DFT results

With r2SCAN50, we obtain for 2H-tin disulfide [P3̄m1] a calculated largest E_g near the Fermi energy of 4.619 eV and a calculated ε(lowest unoccupied) − ε(highest occupied) of 4.619 eV. Experiment gives it a band gap of 2.22 eV (CdI2 type, single crystal, 300 K, indirect, allowed transitions, optical absorption). Calculations on the (100) surface of AuCu5 [Cmmm] (3.7 Å film) with DFT-PBEsol yield a N(E) within ~0.2 eV of E_F of 0.302 states/eV per atom.